Calculated properties

Q: What does r2SCAN+rVV10 give for the reaction HfCl4 → HfCl3* + Cl* (dissociative adsorption) on bare Pt(111) (1.07 nm² cell) (remark: its electronic state is in doubt)?
A: The Bader charge of the reacting Pt atom at the transition state is 0.04 e, the Bader charge of the reacting Hf atom at the transition state is 2.29 e and the Bader charge of the reacting Cl atom at the transition state is -0.38 e.

Task: estimate the RPBE result for off-center substitutional N at the Al site in tetragonal Ru2Al3 (I4/mmm, tetragonal) (Wyckoff position 2a of Al) (remark: not checked against measurements; it's magnetic in only some functionals).
Answer: relative formation energy of N (most stable site = 0) under extreme Ru-rich conditions, at which a native defect forms at no energy cost 2.15 eV, relative formation energy of N (most stable site = 0) under extreme Al-rich conditions, at which a native defect forms at no energy cost 3.72 eV and formation energy relative to the most stable N site, at the midpoint of the chemical potential range 2.84 eV

Task: estimate the transition-state theory on rev-vdW-DF2//r2SCAN+rVV10 result for the reaction MoO2Cl2 → MoO2Cl* + Cl* at a full inhibitor layer of trimethoxy(propyl)silane (bound by Si(nPr)(OMe)3 → SiC5H13O2* + CH3O*; 1.3 per nm²), less one molecule per cell, on bare TiSi2(001) in the C54 phase (in-plane cell area 1.57 nm², pressure of the gas 10 Pa) (remark: not checked against measurements; an upper limit; other bonds change too; the inhibitors move aside, over an unknown barrier; the slab has a lower form; with estimated vibrations).
Answer: log10(r_net / s⁻¹) per site at 250 °C, competing reactions neglected 4.2, log10(r_net / s⁻¹) per site at 400 °C, competing reactions neglected 4.2 and log10(r_net / s⁻¹) per site at 550 °C, competing reactions neglected 4.1

Q: What does r2SCAN + transition-state theory with r2SCAN vibrations give for Si_ad on Hf/Si-terminated Hf2Si(101) (CuAl2 prototype) (non-reconstructed surface, lowest-γ termination) (remark: this method missed its lab check on pure metals' adatoms; may include the magnetism of the slab's underside; this ideal face wouldn't be stable in equilibrium)?
A: The decimal logarithm of the defect diffusivity in cm²/s for surface migration across [-1-11] at 300 °C is -25.4.